Computed values

NaMg2As2H (P3m1), start: r²SCAN by GW (G₀W₀@r2SCAN) → calculated energy band gap 2.21 eV
tetragonal BaO2 (I4/mmm) by DD-r2SCANH with spin-orbit coupling → calculated energy band gap 5.25 eV
Bi2Po2Se (R-3m) by r2SCAN+D4 → atomic volume 34.5 Å³ per atom
V4MoO13 (Pm) by r²SCAN → volumetric mass density 3.61 g/cm³, E_compound − E_competing phases 20 meV per atom, cohesive energy 5.77 eV/atom
CdS (P6_3/mmc) by HSE06+D3 → calculated energy band gap 2.11 eV [expt.: CdS (β): band gap = 2.5 eV (single crystal)]
Si5H3Cl (P3) by r2SCAN with spin-orbit coupling → r2SCAN Rashba coefficient αR at the CBM 0.00 eV Å, ΔE_valley (VBM, r2SCAN) 0.000 meV
TaN (P-62m) by a learned potential, quasi-harmonic to first order, on a structure that the potential relaxed and DFT didn't → MLIP-predicted CLTE at T = 300 K, averaged over the three axes 3.8 ×10⁻⁶ K⁻¹, mean linear thermal expansion coefficient from 300 to 1000 K predicted by a machine-learning potential 4.8 ×10⁻⁶ K⁻¹, MLIP-predicted mode-averaged Gruneisen parameter at T = 300 K 1.40, thermal pressure coefficient at 300 K from a machine-learning potential 3.65 MPa/K, linear thermal expansion coefficient along the a axis at 300 K from a machine-learning potential 3.1 ×10⁻⁶ K⁻¹, MLIP-predicted axial thermal expansion coefficient αb at 300 K 3.1 ×10⁻⁶ K⁻¹ [expt.: linear thermal expansion coefficient = 3.2 10⁻⁶/K (ε, hexagonal)]
Tl2IBr (Pmma) by rev-vdW-DF2 → magnetic moment 0.00 μB per atom